Computed values

Crystal	Symmetry	Theory	Static εr
ordered In₀.₂₅Ga₀.₅Al₀.₂₅P	Amm2	DFT (PBEsol)	12.6
Ga₅AlP₆	C222	r2SCAN meta-GGA	11.1